Simulation summary

Crystal  Space group  System  Method  Remark  Result
protonolysis reaction NbClF4(g) + HCl(g) → NbCl2F3(g) + HF(g)  -  -  ωB97M-V//ωB97X-D3(BJ)  -  Eckart tunnelling correction κ for the highest-energy TS at 100 °C 1; Eckart tunnelling correction κ for the highest-energy TS at 200 °C 1; Eckart tunnelling correction κ for the highest-energy TS at 300 °C 1; Eckart tunnelling correction κ for the highest-energy TS at 400 °C 1
CoSi2  #225  In randomly substituted for Si, 12.1 per 100 lattice sites, or 18% of the Si sites  r²SCAN on PBEsol geometries  -  electronic density of states at the Fermi energy, N(E_F) 0.38 states/(eV atom)
monoclinic ZrO2  #14  substitutional C on the O site, on the O site with 4 Zr neighbours at a mean 2.21 Å, net spin 1 μB at charge +1 and 0 μB at charge 0, in a metastable form at charge +1  DFT (r2SCAN)  one charge is never the lowest (negative U); such barriers missed their lab check, and real ones can be far lower  classical electron-capture energy barrier from the crossing of the configuration-coordinate curves, initial charge +1 0.28 eV; Marcus-theory energy barrier to electron capture, initial charge +1 0.20 eV
SnSSe(S-Sn-Se)/SnS2 on sliding AbC AcB → AbC BaC, SnSSe on top and its atoms listed from the bottom  -  sites lettered from the bottom, anions in capitals, strained to a common lattice  r²SCAN+rVV10  not checked against measurements  in-plane lattice constant 3.694 angstrom; in-plane strain ε_xx = ε_yy of the SnS2 layer 1.07 %; biaxial strain in the SnSSe layer (S-Sn-Se from the bottom) -1.12 %; magnitude of the electrostatic potential step across a lone SnSSe layer on this lattice 0.303 V; change in the electrostatic potential offset (upper vacuum plateau minus lower) -23.8 mV; switchable out-of-plane polarization P_2D (half the absolute change in dipole per area) 0.105 pC/m
exit-channel complex of the gas-phase SiF3CH3 + Al(CH3)3 → SiF2(CH3)2 + Al(CH3)2F ligand exchange  -  singlet  ωB97X-D3(BJ)  -  silicon–fluorine distance for the bond that the reaction cleaves 2.99 angstrom; Mayer bond order of the Si–F bond broken in the reaction 0.04; aluminum–carbon distance for the bond that the reaction cleaves 3.87 angstrom; Mayer bond order of the Al–C bond broken in the reaction 0.00; silicon–carbon distance for the bond that the reaction forms 1.83 angstrom; MBO of the Si–C bond that forms in the reaction 1.19
structurally reorganized variant of NH2- and NH-bearing amorphous Si3N4  -  one impact of a neutral 50 eV Ar atom, incident at 75° from the normal, on a line that passes 0.93 Å from H 0.8 Å below the top and 1.55 Å from N 1.4 Å below the top, slab at 0 K, depths below the host's highest atom, negative above it  r²SCAN molecular dynamics  one trajectory, not a mean; a learned potential made the glass  slab kinetic energy at 0.8 fs 0.00 eV; slab kinetic energy at 5 fs 0.00 eV; slab kinetic energy at 9.2 fs 0.01 eV; slab kinetic energy at 13.4 fs 0.23 eV; slab kinetic energy at 17.8 fs 1.90 eV; slab kinetic energy at 18.6 fs 2.21 eV
oxygen vacancy in amorphous In–Ga–O (In:Ga = 1:5)  -  180-atom sample no. 6  HSE06 (relaxed in HSE06) + transition-state theory with r²SCAN prefactors  a learned potential made the glass; not checked against measurements; corrected for the glass's own relaxation  log10 of the Arrhenius prefactor of the diffusivity in cm²/s for charge +2 between 100 and 400 °C -0.7
m-HfO2  -  substitutional Sr on the Hf site paired with substitutional F on the O site, charge 0, spin 1/2, on the O site with 3 Hf at a mean 2.08 Å, about C1 symmetry, nucleus: F with 2 Hf at 2.07 to 2.20 Å and 1 Sr at 2.30 Å, part of the defect, 3.09 Å from the atom with the most spin  hybrid DFT (HSE06)  this charge is never the stable one; in a test radical the isotropic part was over 25% off the all-electron value  principal fluorine-19 hyperfine coupling closest to zero -2.21 MHz; ¹⁹F hyperfine A-tensor eigenvalue with the second-largest absolute value -2.74 MHz; principal value of A(¹⁹F) with the largest magnitude 2.90 MHz; core spin-polarization component of the ¹⁹F isotropic HFCC -0.07 MHz
zinc blende Si0.5Ge0.5  -  Mn at an interstitial site, an ordered alloy, charge 0, spin 3/2, about C3v symmetry, nucleus: Ge with 4 Si at 2.38 to 2.40 Å, 4.9 Å from the atom with the most spin  DD-PBE0 on HSE06 geometries  the ground state is unsure  site spin magnetisation (Voronoi-cell integration) 0.017 electrons
adsorbate-free cubic-phase TaN(100) with structural distortion  -  O atom (bonded to 2 Ta of the surface) of adsorbed atomic O, coverage 0.65 per nm²  PBEsol ΔSCF on r²SCAN+rVV10 geometries  not checked against measurements; the thin slab distorts; the surface is metastable, as it has a lower form; a lower magnetic state wasn't used; the slab is probably too thin, so it may be 0.4 eV off; a bond of the surface opens  shift in O 1s core ionisation energy (binding energy plus adsorbate-free surface work function) relative to oxygen attached to 2 H in H2O gas -5.86 eV
unmodified TiN (100) surface  -  ordered monolayer of the carboxylic acid C7HF5O2 (R-COOH → RCOO* + ½ H2, R = pentafluorophenyl), 3.2 molecules per nm², 2 per cell  optB88-vdW on rev-vdW-DF2 geometries  not checked against measurements  energy change per molecule on reaction of the gas with the uncoated surface (negative if energy is released) -3.02 eV
CCCH2CHC(O)O* dissociation to CCCH2CC(O)O* + H* at the (100) surface of iridium  -  -  harmonic transition-state theory on r²SCAN+rVV10//rev-vdW-DF2  the same calculation in rev-vdW-DF2 missed its lab check on barriers  log10 of the forward rate constant in s⁻¹ at 200 °C 9.3; log10 of the forward rate constant in s⁻¹ at 300 °C 10.2; log10 of the forward rate constant in s⁻¹ at 400 °C 10.7; log10 of the reverse rate constant in s⁻¹ at 300 °C, per site at unit coverages 6.1
interstitial Si near the interface of Si4O5N2 on Si(001)  -  0.3 Å into the amorphous Si4O5N2 from interface 1, bonded to 1 N + 3 Si at charge +2, bonded to 1 O + 2 Si at charge -2  HISS  one site in one model; one charge is only metastable; includes a wider rearrangement of the stack; the defect moves or rebonds away from this site; a charge may be bound only by the small cell; the same calculation in HSE06 missed its lab check  energy of the -1/-2 charge transition level above the valence-band maximum of silicon 1.93 eV
Si(111), with one Cl on each top Si atom  -  etch step (*Si)2SiCl2 → the surface without it + SiCl2(g) (SiCl2 leaving; once the site has reacted with 1 Cl2), 1.15 nm² cell  RPBE//r²SCAN+rVV10  r2SCAN+rVV10 missed its lab check on barriers; a structure isn't fully relaxed; an adsorbed atom starts beneath the surface; includes the strain of a crowded layer; its electronic state is in doubt; other bonds change too  activation energy of the reverse reaction, measured from the adsorbed products 1.53 eV
non-crystalline In–Ga–Zn oxide with [In]:[Ga]:[Zn] = 1:3:6  -  O atom (bonded to 1 In and 3 Zn at 1.98 to 2.15 Å), defect-free, quenched sample 8  LAK on r²SCAN geometries  such values missed their lab check; a learned potential made the glass  ¹⁷O quadrupolar coupling constant C_Q 1.73 MHz
a-InGaO (In:Ga = 1:2)  -  O atom (bonded to 1 In and 2 Ga; 2.84 Å from the defect) at interstitial H (charge +1; as a hydroxyl; nearest metals Ga at 2.4 Å, Ga at 2.5 Å, In at 3.0 Å, Ga at 3.2 Å and Ga at 3.3 Å)  DFT (r2SCAN)  not checked against measurements; a learned potential made the glass; includes a lasting rearrangement of the glass; without the cell's charged background, about 0.2 eV higher per unit of positive charge; with the core hole its sign may differ  initial-state ΔBE(O 1s) vs. the O mean in the defect-free film -0.67 eV; initial-state O 1s core-level binding energy shift relative to the same atom in the defect-free structure -0.02 eV
zinc-blende AlAs  F-43m  Be on Al's site next to Be on Al's site, in its lowest form at each charge  DFT (r2SCAN)  not checked against measurements  minimum eigenvalue of the elastic dipole tensor P(q = -1), electron chemical potential at the VBM (positive for a defect that expands the host) -13.8 eV; intermediate principal component of the defect elastic dipole in charge state -1, Fermi energy at the valence-band maximum, positive for a defect that expands the host -8.1 eV; P_max(q = -1, E_F = E_VBM), largest eigenvalue of the elastic dipole tensor (positive = expansion) -7.4 eV
gaseous GeHF3  -  name: trifluorogermane  binary-encounter-Bethe (BEB) theory on G0W0 levels//ωB97X-D3(BJ)  not checked against measurements  E(σ_max) for electron-impact ionization 108 eV
water attack on the SiN_x model cluster SiF3-N(SiH3)2 in the aqueous phase with rupture of the Si–N bond  -  no further explicit waters, etchant at 1 mol/L, an alternative to the lowest path found, associative path  r²SCAN-D4/SMD//B3LYP-D4  this method missed its lab check; ωB97M-V's Si-N barriers are far below those from measured etch rates  largest free energy barrier at 25 °C measured from the reactants or any preceding minimum 102.3 kJ/mol
hydroxylated bixbyite Y2O3(111) surface with 3.1 bridging OH groups per nm²  -  F atom (in C5HF6O2; bonded to C; one of 6 alike) of reacted hexafluoroacetylacetone (enol) (split into C5HF6O2 (on Y) and H (on O)), coverage 0.52 per nm²  PBEsol ΔSCF on r²SCAN+rVV10 geometries  its lab check passed, but had no case like this; other products may be lower  BE(F 1s) relative to E_vac of the surface prior to adsorption (single-line experimental calibration) 692.86 eV
zinc-blende GaAs  F-43m  S on As's site next to interstitial H, charge +1, spin 1/2, about C3v symmetry, nucleus: S with 1 H at 1.60 Å and 3 Ga at 2.45 Å, part of the defect and with the most spin  PBEsol on HSE06 geometries  this charge is never the stable one  ³³S quadrupolar coupling constant C_Q -3.38 MHz; site spin magnetisation (Voronoi-cell integration) 0.279 electrons
Mo2C  #60  Cd diffusing by the vacancy mechanism, on Mo's site, paired with a vacancy of Mo, axes a < c < b  optB86b-vdW on r²SCAN geometries  not checked against measurements; activation energies built on it missed their lab check  barrier to long-range 3D migration 3.11 eV; peak energy of the highest impurity–vacancy exchange step, measured from the most strongly bound impurity–vacancy pair 1.18 eV
SiH4* → SiH3* + H* on Si-terminated PtSi(011) (b < a < c) with 15.8 Si nm⁻² preadsorbed  -  1.58 nm² cell  harmonic transition-state theory on optB88-vdW//rev-vdW-DF2  the same calculation in rev-vdW-DF2 missed its lab check on clean surfaces' barriers; the search may have missed a lower arrangement of the layer  log10 of the forward rate constant in s⁻¹ at 200 °C 5.8; log10 of the forward rate constant in s⁻¹ at 300 °C 6.8; log10 of the forward rate constant in s⁻¹ at 400 °C 7.4; log10 of the reactive sticking coefficient at 300 °C -4.5
an O vacancy near the interface of amorphous La2O3 on amorphous SiO2  -  2.2 Å into the amorphous La2O3 from interface 2, at a site bonded to 4 La, Fermi level at the VBM of amorphous La2O3, against O2 molecules  HISS  one site in one model; a nearby site is lower; a lower state of another sort isn't counted; not checked against measurements  E^f (q = +1) 2.15 eV